r2SCAN on r2SCAN+rVV10 geometries run on pristine InP(110), surface In atom (bonded to 3 P, and to N of the adsorbate; 0.1 Å below the adsorbate-free surface's top heavy atom) beside the adsorbed product of the step NH3 → NH2* + H* (NH3 dissociates at a bond to H), at a coverage of 0.68/nm² (remark: the product may have lower forms) finished: Bader charge of In (ground state) = 1.13 e, Bader charge of In (with the core hole, counting its charge) = 1.34 e
r2SCAN on r2SCAN+rVV10 geometries run on hydroxylated bixbyite In2O3(111), with 3.4 bridging OH per nm², surface In atom (bonded to 6 O; 1.7 Å below the adsorbate-free surface's top heavy atom) beside reacted acetylacetone (enol) (split into C5H7O2 (on In) and H (on O)), coverage 0.56 per nm² (remark: other products may be lower) finished: Bader charge of In (ground state) = 1.94 e, Bader charge of In (with the core hole, counting its charge) = 2.38 e